Crystal & Space group & Case & Functional & Remark & Result \\
\hline
Heusler ZrRu2Sn & - & +1% equibiaxial strain in (001), other strain components zero & MS-PBEl & - & ΔE vs. the undeformed cell 4.519 meV atom⁻¹; average in-plane stress (tensile positive) 4.662 GPa \\
CrIr3 & Pm-3m & biaxial ε_∥ = -0.75%, (110) plane & PET-OMat-S (machine-learned potential) & - & frequency of the lowest Γ-point optical mode (negative values denote imaginary frequencies) 113.5 cm-1 \\
InSbSe3 & Cmc21 & [100] axis strained uniaxially by -3% & LDA & - & volume 25.4 Å³ per atom \\
Be5S4Te & I-4m2 & - & SevenNet-0 (machine-learned potential) & - & Voigt–Reuss–Hill shear modulus 44.48 GPa; VRH-averaged elastic modulus E 113.5 GPa; elastic modulus C11 146.7 GPa; elastic modulus C12 43.82 GPa; elastic modulus C13 60.81 GPa; elastic modulus C33 132.6 GPa \\
La3YS6 & P3m1 & - & HSE06 & - & volume 25.9 Å³ per atom \\
LaBiV2O8 & I-4m2 & - & r²SCAN & - & theoretical E_g 3.41 eV \\
wolframite-type gallium tantalate & - & - & PBEsol & - & frequency of the lowest Γ-point optical mode (negative values denote imaginary frequencies) 113.3 cm-1 \\
Ce2Rh & R-3m & - & LDA & - & density of states within about 0.2 eV of the Fermi energy 2.535 states/eV per atom; average Fermi velocity 1.498 10⁵ m/s \\
HgZn2Te3 & P3m1 & - & Stillinger-Weber (force field) & - & elastic modulus C44 15.03 GPa; Voigt-Reuss-Hill Poisson ratio ν_VRH 0.336; longitudinal wave velocity of the polycrystalline aggregate 3.338 km/s; shear sound speed (polycrystalline) 1.660 km/s; θ_D from elastic constants 178.4 K \\
NiAg3 & P4/mmm & - & r²SCAN & - & volume 15.5 Å³ per atom \\
Co2GaGe & Fm-3m & +3% biaxial strain in the (001) plane & HSE06 & without LO-TO splitting & top zone-centre optical mode 214 cm-1 \\
Pt2AgAu & P2/m & - & PBEsol & - & shear sound speed (polycrystalline) 1.817 km/s; θ_D from elastic constants 243.3 K \\